Computed values

1. SrPt2Ge (P63/mmc): v2-sregTM density of states within about 0.2 eV of the Fermi level 0.482 states/eV per atom
2. ordered GaTe0.5Se0.5 (C2/m, no. 12), two-dimensional crystal, 1 monolayer: r²SCAN+D3(BJ) cleavage energy 0.25 J/m²
3. MnPd2Ga, (100) thin film, ~8 Å thick ({110} of the parent tetragonal lattice), outermost Ga replaced by Al: r2SCAN meta-GGA (remark: doubtful) density of states within about 0.2 eV of the Fermi level 0.429 states/eV per atom, spin polarisation near the Fermi level -11.40 %
4. CoSeS (P213), (001) surface, 5.6 Å film: r2SCAN meta-GGA computed band gap 0.46 eV
5. monoclinic WP2, antimony dopant on a phosphorus site (6-fold site), site fraction 1/24: HISS density of states within about 0.4 eV of the Fermi level 0.202 states/eV per atom
6. Ga4NAs3 (Amm2, no. 38), neutral vacancy on the gallium sublattice (next to 2 N), 32-atom supercell, elemental reference states: r2SCAN meta-GGA formation energy 1.78 eV
7. Pt3Al (I4/mcm, no. 140), tungsten dopant on a platinum site (site 1 of 2), dopant: W, 4.17%: r2SCAN meta-GGA density of states within about 0.4 eV of the Fermi level 0.486 states/eV per atom
8. LaMnF5 (C2/c, no. 15), neutral vacancy on the fluorine sublattice (next to 1 Mn), calculated in a cell of 28 atoms: HSE06 hybrid DFT (remark: not the ground state) largest shift of a host atom 0.182 Å
9. Y5AuTe4, (001) film, about 9 Å thick (on the ordered crystal's own axes), with Gd for the outermost Y: HSE06 hybrid DFT computed band gap 0.00 eV
10. Zr6N2O(001) surface (Pnnm, no. 58), 19.5 Å thick: HISS (remark: doubtful: it includes the strain energy of another functional's geometry) surface energy 2.34 J/m²
11. NaLiCO3 (P-62m), N substituting for O (5-fold site), 1 in 18: DFT (PBEsol) net spin moment of the cell 1 μB, largest spin moment on one atom 0.388 μB
12. ThSb, (110) film, about 11 Å thick, with La for the outermost Th: HSE06 hybrid DFT density of states within about 0.2 eV of the Fermi level 0.589 states/eV per atom
13. TaFe (Pm-3m, no. 221): DFT (PBEsol) density of states within about 0.4 eV of the Fermi level 0.818 states/eV per atom, spin polarisation near the Fermi level 56.88 %, largest spin moment on one atom 1.092 μB
14. YTaN2(010) surface (Pnma, no. 62), 6.4 Å thick: r2SCAN meta-GGA density of states within about 0.2 eV of the Fermi level 0.453 states/eV per atom
15. Zr2TiS6 (P-3m1), neutral Zr-on-Ti antisite, 36-atom cell, from the pure elements: DFT-LDA (remark: doubtful: it includes the strain energy of another functional's geometry) formation energy -1.15 eV
16. FeCo2PdNi4 (P-4m2, no. 115): r2SCAN meta-GGA density of states within about 0.4 eV of the Fermi level 0.776 states/eV per atom, spin polarisation near the Fermi level -64.83 %, largest spin moment on one atom 3.050 μB
17. Au2Al(110) surface (Fm-3m, no. 225), 17.0 Å thick: HSE06 hybrid DFT density of states within about 0.2 eV of the Fermi level 0.292 states/eV per atom
18. RbCuF3 (P4/mbm, no. 127), neutral vacancy on the fluorine sublattice (6-fold site), 30-atom supercell, elemental reference states: r2SCAN meta-GGA formation energy 3.24 eV
19. TaNi3 (Pm-3n, no. 223), niobium dopant on a tantalum site, site fraction 1/8: r2SCAN meta-GGA lattice constant a 4.610 Å, mean distance from the doped site to its 12 nearest neighbours 2.582 Å, change in volume per atom 0.056 %
20. Ti6CuAl (P-6m2, no. 187), neutral interstitial titanium, calculated in a cell of 24 atoms: r2SCAN meta-GGA density of states within about 0.4 eV of the Fermi level 1.093 states/eV per atom
21. Sc4IrCu2Al (R-3m): HISS density of states within about 0.2 eV of the Fermi level 0.450 states/eV per atom
22. LuMoO4Cl (P-1): DFT (PBEsol) volume 16.6 Å³ per atom
23. NbRu2RhAl2 (P4mm, no. 99), gold dopant on a ruthenium site (8-fold site), site fraction 1/8: DFT-LDA density of states within about 0.4 eV of the Fermi level 0.499 states/eV per atom
24. CaFeTeO6 (P312, no. 149), neutral interstitial calcium, calculated in a cell of 27 atoms: PBEsol+SOC net spin moment of the cell 4.012 μB, largest spin moment on one atom 1.241 μB, largest orbital moment on one atom, in size 0.241 μB
25. Pt2Ni3CuAl6 (Cm), Co substituting for Pt (next to 8 Al, 1 Cu, 4 Ni and 1 Pt), 1 in 6: r2SCAN meta-GGA lattice constant a 12.46 Å, lattice constant b 4.150 Å, lattice constant c 7.197 Å, mean distance from the doped site to its 14 nearest neighbours 2.671 Å, change in volume per atom -1.417 %
26. CoTeBr (Pmmn, no. 59): r²SCAN+rVV10 formation energy -0.39 eV per atom
27. CaF2 (Pnma, no. 62), neutral nitrogen interstitial, calculated in a cell of 48 atoms: GAM net spin moment of the cell 1 μB, largest spin moment on one atom 0.621 μB
28. PtTa2S6 (C2/m, no. 12), phosphorus dopant on a sulfur site (site 1 of 3), site fraction 1/18: r2SCAN meta-GGA (remark: doubtful: it includes the strain energy of another functional's geometry) substitution energy 1.70 eV
29. Cd4ZnSe2Te3 (R3m), (11-20) surface, 4.4 Å film: PET-OMat-S+D3(BJ) (machine-learned potential) surface energy 0.34 J/m²
30. purple plague (AuAl2) (Fm-3m), Sn substituting for Al, 1 in 16: DFT-LDA (remark: doubtful: it includes the strain energy of another functional's geometry) substitution energy 0.82 eV
31. Rb2K2HgP2 (R-3m, no. 166), arsenic dopant on a phosphorus site, site fraction 1/8: SevenNet-0+D3(BJ) (machine-learned potential) substitution energy -0.19 eV
32. In7AlAs5Sb3 (Pm), neutral In-on-As antisite (site 3 of 5), 32-atom cell: r²SCAN+D3(BJ)-ATM (remark: doubtful) net spin moment of the cell 0.233 μB, largest spin moment on one atom 0.032 μB